Calculated properties

Formula & Symmetry & Method & Remark & Result \\
\hline
ErRu2Si2 & I4/mmm & r2SCAN & - & B$_0$ 167 GPa \\
Ti$_9$Te$_{16}$ & P2/m & r2SCAN+rVV10 & - & net magnetization 0.06 Bohr magnetons per atom \\
Y$_2$ScP$_2$ & P4/mbm & r2SCAN & - & E$_{form}$ -1.43 eV/atom \\
Nd$_2$GdAuO$_6$ & P$\bar{1}$ & r2SCAN & 4f levels left out & energy above the convex hull 1 meV/atom; mass per unit volume 8.27 g/cm³; net magnetic moment excluding Nd 4f moments 0.00 μB per formula unit \\
Ba$_2$Pd$_4$PtSb$_3$ & P$\bar{4}$m2 & r2SCAN & - & Drude plasma energy ħΩ_p 3.90 eV; root-mean-square Fermi velocity 4.99 ×10⁵ m/s; ρλ 16.7 ×10⁻¹⁶ Ω m²; smallest intraband plasma frequency 2.62 eV; highest plasma frequency ω$_p$ in any direction 4.40 eV; ρ$_{0λ}$ along the best axis 13.0 ×10⁻¹⁶ Ω m² \\
Ca$_2$SbSe & C2/m & r2SCAN+rVV10 & - & mean Bader atomic volume of calcium 14.4 Å3; mean Bader atomic volume of antimony 47.2 Å3; mean Bader atomic volume of selenium 37.8 Å3 \\
VF$_5$ & P2$_1$2$_1$2$_1$ & r2SCAN+rVV10 & - & mean Bader atomic volume of vanadium 5.9 Å3; mean Bader atomic volume of fluorine 13.8 Å3 \\
LaNiCuAl & R3m & r2SCAN & - & B$_0$ 83 GPa \\
C$_{26}$H$_{24}$Cl$_6$N$_2$O$_2$Pt & P$\bar{1}$ & r2SCAN+rVV10 & - & energy separation ΔE to the next valence band 0.12 eV \\
Ba$_2$InSbS$_5$ & Cmc2$_1$ & r2SCAN+rVV10 & - & E$_{form}$ -1.47 eV/atom \\
Ti$_2$TlC MAX phase & - & r2SCAN & - & electric field gradient (EFG) V$_{zz}$ at carbon nuclei 0.19 ×10²¹ V/m²; asymmetry parameter of the electric field gradient at C 0.00 \\
MnPd$_3$Ga$_2$ & P4/mmm & r2SCAN & - & shortest Pd–Ga bond length 2.61 Å; shortest Mn–Pd bond length 2.75 Å \\
Sc$_3$RuZn$_2$ & P4/mmm & r2SCAN & - & avg. Bader charge (Sc) 1.47 e; avg. Bader charge (Ru) -1.84 e; avg. Bader charge (Zn) -1.29 e \\
Mg$_2$PdGa$_3$ & Pmm2 & r2SCAN & - & electric field gradient (EFG) V$_{zz}$ at palladium nuclei 3.12 ×10²¹ V/m²; asymmetry parameter of the electric field gradient at Pd 0.13; magnitude of the Pd quadrupole coupling constant 49.8 MHz; position of the highest-frequency peak in the palladium NQR spectrum 14.9 MHz \\
Ba$_4$LaTiNb$_3$O$_{15}$ & P3m1 & r2SCAN shifted to the HSE06 gap & - & static refractive index n(0) 2.16; high-frequency dielectric constant 4.67; n(589 nm) 2.22; long-wavelength birefringence 0.090; birefringence at 589 nm 0.099; constringence 26 \\
VW$_3$Cr$_4$ & P4/mmm & r2SCAN & - & PDOS(E$_F$) of vanadium 3d orbitals per eV per atom of V 0.36; PDOS(E$_F$) of tungsten 5d orbitals per eV per atom of W 0.16; PDOS(E$_F$) of chromium 3d orbitals per eV per atom of Cr 0.30 \\
La$_8$NiIr$_3$Au$_4$ & R$\bar{3}$m & r2SCAN & - & Fermi-level density of states g(E$_F$) in the presence of SOC 0.53 per eV per atom \\
Rb$_2$In$_2$Sb$_2$O & C2/m & r2SCAN+rVV10 shifted to the HSE06 gap & - & static refractive index n(0) 2.86; high-frequency dielectric constant 8.15; n(589 nm) 3.62; long-wavelength birefringence 0.596; birefringence at 589 nm 1.515; direct absorption onset at α = 1 μm⁻¹ 1.48 eV \\
Ni$_2$V$_3$W(PO$_4$)$_6$ & P1 & r2SCAN+U shifted to the HSE06 gap & - & static refractive index n(0) 1.83; high-frequency dielectric constant 3.33; n(589 nm) 1.95; long-wavelength birefringence 0.047; birefringence at 589 nm 0.083; direct absorption onset at α = 1 μm⁻¹ 2.17 eV \\
Bi$_2$NiZrO$_6$ & P2$_1$/c & r2SCAN+U & - & electron effective mass m$_n$* (density of states) 1.6 m₀; conduction-band effective DOS at room temperature 5.3e+19 cm^-3; energy offset of the next same-spin conduction band 0.01 eV; m$_h$ 1.7 m₀; effective hole mass for density of states calculations 1.8 m₀; effective density of states for holes at room temperature 6.1e+19 cm^-3 \\
Pd$_6$Cu$_5$Al & Cmmm & r2SCAN & - & E$_{form}$ -0.34 eV/atom \\
CoCO3 & Cmcm & r2SCAN+U & - & conduction-band effective mass 15.00 m₀ \\
Ru$_2$NbGe & I4/mmm & r2SCAN & - & reflectance at 450 nm 61 %; reflectance at 550 nm 57 %; reflectance at 633 nm 53 %; reflectance at 650 nm 53 % \\
Sc$_3$Ru$_2$RhSn$_3$ & P$\bar{6}$2m & r2SCAN & - & Fermi-level density of states g(E$_F$) in the presence of SOC 0.76 per eV per atom \\
Co$_3$(AsO$_4$)$_2$ & P2$_1$/c & HSE06 & - & calculated smallest direct band-gap energy E$_g$,dir 3.66 eV \\
Sr$_2$RhSi & R3m & r2SCAN+rVV10 & - & perceptual lightness L* 76; colour parameter a* 15; color parameter b* 0.00; chroma in the CIE L*a*b* colour space 15 \\
BaPd2Zn5 & Immm & r2SCAN & - & C$_{11}$ 74.7 GPa; C$_{12}$ 35.8 GPa; C$_{13}$ 29.9 GPa; C$_{22}$ 95.7 GPa; C$_{23}$ 37.7 GPa; C$_{33}$ 63.0 GPa \\
triclinic BiNiO$_3$ & - & r2SCAN+U & - & electron effective mass m$_n$* (density of states) 1.1 m₀; conduction-band effective DOS at room temperature 2.8e+19 cm^-3; energy offset of the next same-spin conduction band 0.23 eV; opposite-spin CB edge relative to the overall CB minimum 0.08 eV; m$_h$ 3.4 m₀; effective hole mass for density of states calculations 3.7 m₀ \\
Tl$_2$MnFeCl$_6$ & C2/m & r2SCAN+U+rVV10 & - & atomic volume 24.2 Å^3/atom \\
Y2PtSn & P21/m & r2SCAN & - & DOS(E$_F$) 0.25 per eV per atom \\
EuB$_4$O$_7$ & Pmn2$_1$ & r2SCAN & - & C$_{44}$ 118 GPa; C$_{55}$ 135 GPa; C$_{66}$ 131 GPa \\
Na3PuO4(O2) & P21/c & r2SCAN & - & E$_{form}$ -1.96 eV/atom \\